Calculated properties

| Formula | Space group | System | Method | Remark | Result | experimental value |
|---|---|---|---|---|---|---|
| In<sub>4</sub>Te<sub>2</sub>SeS | Pm, #6 | - | MACE-MPA-0 (machine-learned potential) | - | K<sub>0</sub> 16 GPa | - |
| Ge<sub>2</sub>BiAsTe<sub>5</sub> | P3m1, #156 | - | rev-vdW-DF2 | doubtful: the gap is so narrow that the bands may be inverted | hole eff. mass (directional harmonic avg.) 0.059 m_e | - |
| VNbTa | Imma, #74 | -1.5% (001) biaxial strain | PBE | - | atomic volume 16.7 Å3/atom | - |
| InSb<sub>3</sub>SeTe<sub>5</sub> | Cm, #8 | - | PBE+D3(BJ) | - | ΔH<sub>f</sub> -0.12 eV per atom | - |
| SiSn | I-4m2 | - | PET-OMat-S (machine-learned potential) | - | atomic volume 22.0 Å3/atom | - |
| PbSnSi | Pm, #6 | - | PET-MAD-S 1.6 (machine-learned potential) | - | ΔH<sub>f</sub> 0.24 eV per atom | - |
| L10 NiFe | P4/mmm, #123 | at 1.5 GPa | LDA | - | DOS within ~0.2 eV of E<sub>F</sub> 0.832 states/eV per atom; Fermi velocity averaged over the Fermi surface 3.542 10⁵ m/s; spin polarization near the Fermi level 2.59 %; maximum spin magnetic moment on a single atom 2.252 μ_B | Fe0.5Ni0.5 (alloy, Fm-3m) at ambient pressure: ordered moment 2.54 μB (single crystal, for Fe, 300 K, disordered, neutron scattering) |
| ordered InSe<sub>0.5</sub>S<sub>0.5</sub> | R3m, #160 | - | PET-MAD-S 1.6+D3(BJ) (machine-learned potential) | - | lowest zone-centre optic mode frequency (negative when imaginary) 39.99 cm⁻¹ | - |
| SiCO<sub>4</sub> | P2<sub>1</sub>, #4 | +2.4% (010) biaxial strain | LDA | - | calculated bandgap 6.60 eV | - |
| Mn<sub>5</sub>Co<sub>4</sub>Fe<sub>3</sub> | Pmmm, #47 | - | MACE-MPA-0 (machine-learned potential) | - | ΔH<sub>f</sub> 0.03 eV per atom | - |
| MgCdWGeO6 | R3 | - | PBEsol | - | hole eff. mass (directional harmonic avg.) 1.587 m_e | - |
| ordered W<sub>0.75</sub>Mo<sub>0.25</sub>O<sub>3</sub> | I4mm, #107 | - | r2SCAN | - | ΔH<sub>f</sub> -2.25 eV per atom | - |
| SnMoS4 | P21/m | -0.5% biaxial strain in the (001) plane | PBE+D3(BJ) | - | atomic volume 19.7 Å3/atom | - |
| ordered Sn<sub>0.25</sub>Si<sub>0.75</sub> | Fmm2, #42 | +0.75% (010) biaxial strain | PBE | without LO-TO splitting | top zone-centre optical mode 460 cm⁻¹ | - |
| NbMo2Si6 | C222 | - | MACE-MPA-0 (machine-learned potential) | - | atomic volume 13.8 Å3/atom | - |
| TiZrPb<sub>2</sub>O<sub>6</sub> | Cm, #8 | - | SevenNet-l3i5 (machine-learned potential) | - | atomic volume 14.4 Å3/atom | - |